First-principles data

a single Co adatom on two layers of pseudomorphic W on Mo(110)
functional: r2SCAN+rVV10
remark: functionals disagree on its spin; the added element's arrangement is assumed
shortest distance to an W atom at the most stable adsorption site: 2.39 angstrom
adsorption height at the most stable site, measured from the clean surface's topmost atom: 1.78 angstrom
Bader charge at the preferred adsorption site: -0.24 e
Hirshfeld spin moment (absolute value) of the adsorbed atom at its global-minimum adsorption site: 1.89 μB